{"formula": "PdNiGeSi(010) surface", "sg": "P2₁/m", "case": "3.4 Å film", "xc": "DFT (PBEsol)", "density of states within about 0.2 eV of the Fermi level [states/eV per atom]": 0.604}
{"formula": "InSb(010) surface", "sg": "Pmmn", "case": "6.1 Å film", "xc": "r2SCAN+D3(BJ)", "density of states within about 0.2 eV of the Fermi level [states/eV per atom]": 0.632}
{"formula": "TiNbSi₄(110) surface", "sg": "F222", "case": "4.1 Å film", "xc": "r2SCAN meta-GGA", "remark": "doubtful", "density of states within about 0.2 eV of the Fermi level [states/eV per atom]": 0.525}
{"formula": "Ru₂CuAl(100) surface", "sg": "Pmn2₁", "case": "8.6 Å film", "xc": "DFT (PBEsol)", "density of states within about 0.2 eV of the Fermi level [states/eV per atom]": 0.888}
{"formula": "α-Bi₂Pd(110) surface", "case": "8.2 Å film", "xc": "DFT-LDA", "density of states within about 0.2 eV of the Fermi level [states/eV per atom]": 0.490}
{"formula": "Li₂Pt₃B(001) surface", "sg": "P4₃32", "case": "10.1 Å film", "xc": "BLYP", "density of states within about 0.2 eV of the Fermi level [states/eV per atom]": 0.255}
{"formula": "LaCu₂", "sg": "P6/mmm", "xc": "DFT (PBE)", "density of states within about 0.2 eV of the Fermi level [states/eV per atom]": 0.611, "mean Fermi velocity [10⁵ m/s]": 5.404}
{"formula": "B2 HfCo(110) surface", "case": "8.8 Å film", "xc": "DFT (PBEsol)", "remark": "not the ground state; doubtful", "density of states within about 0.2 eV of the Fermi level [states/eV per atom]": 0.700, "largest spin moment on one atom [μB]": 0.000}